{"compound": "monoclinic HfO₂", "system": "(Si_Hf–Sn_Hf) defect complex, q = -1, S = 1/2, approximately C1 symmetry", "method": "HSE06", "remark": "this charge is never the stable one", "net spin on all the Hf atoms [electrons]": 0.05, "net spin on all the O atoms [electrons]": 0.53, "net spin on all the Si atoms [electrons]": 0.01, "net spin on all the Sn atoms [electrons]": 0.42}